Compound & Symmetry & Functional & σ_abs/V for a small spherical nanoparticle in water at λ = 400–700 nm [μm²/μm³] & σ_abs/V for a small spherical nanoparticle in water at λ = 700–1350 nm [μm²/μm³] \\
\hline
Ba2Au4BiSb3 & P-4m2, No. 115 & r2SCAN+rVV10 & 16 & 7.3 \\
Zr6IrAu & I4/mmm & DFT-r2SCAN & 16 & 3.7 \\
CaY2Mg & P4mm, No. 99 & DFT-r2SCAN & 26 & 6.9 \\
SrGaSn & P-6m2 & DFT-r2SCAN & 13 & 12 \\
LaRhGeF & P4/nmm, No. 129 & DFT-r2SCAN & 17 & 4.8 \\
VCrRuGa & F-43m, No. 216 & DFT-r2SCAN & 7.2 & 3.6 \\
MgAgSn & I4/mmm & DFT-r2SCAN & 12 & 1.3 \\
MgIn4Ga & C2/m, No. 12 & DFT-r2SCAN & 3.5 & 0.94 \\
Ti5Sn3Se & P63/mcm & DFT-r2SCAN & 14 & 5.6 \\
ScZrGe & I4/mmm, No. 139 & DFT-r2SCAN & 14 & 5.4 \\
La4PdPt2 & C2/m, No. 12 & DFT-r2SCAN & 24 & 6.6 \\
SrY2AgAu2In3 & Amm2, No. 38 & DFT-r2SCAN & 17 & 4.0 \\
MgRu2As2 & I4/mmm, No. 139 & DFT-r2SCAN & 13 & 7.2 \\
Rh2ZnGa & P4/mmm, No. 123 & DFT-r2SCAN & 17 & 7.7 \\
Ca3ScPt4 & P4/mmm, No. 123 & DFT-r2SCAN & 33 & 3.2 \\
Ta3VC2As2 & P3m1, No. 156 & DFT-r2SCAN & 13 & 5.0 \\
SrPdGa & Pbcm, No. 57 & DFT-r2SCAN & 24 & 5.0 \\
Ca2ScRh4Sb3 & P-4m2 & DFT-r2SCAN & 18 & 7.4 \\
YRhAs & P-62m, No. 189 & DFT-r2SCAN & 12 & 5.8 \\
CuNi3Se6 & R3, No. 146 & DFT-r2SCAN & 20 & 4.8 \\
Hf4Au2CN & P-3m1, No. 164 & DFT-r2SCAN & 18 & 6.2 \\
CeNi9Si4 & I4/mcm, No. 140 & DFT-r2SCAN & 20 & 6.1 \\
Ag8Zn3In2 & P2/m, No. 10 & DFT-r2SCAN & 12 & 2.0 \\
Ti4ZnC2 & Cmcm & DFT-r2SCAN & 14 & 6.6 \\
La3Y2Se6 & R-3m & r2SCAN+rVV10 & 10 & 24 \\
AuAl & Pnma & DFT-r2SCAN & 11 & 4.2 \\
Sr4RhAg3 & Pmm2, No. 25 & DFT-r2SCAN & 30 & 8.0 \\
ZnIn2Bi & R3m & r2SCAN+rVV10 & 8.9 & 2.7 \\
Ni2RhCu5 & Pbam, No. 55 & DFT-r2SCAN & 16 & 3.5 \\
Sr2NiCuSb2 & P-6m2, No. 187 & r2SCAN+rVV10 & 16 & 9.8 \\
Ti5In & P-62m, No. 189 & DFT-r2SCAN & 14 & 3.8 \\
MgRuGe & Pnma, No. 62 & DFT-r2SCAN & 15 & 5.1 \\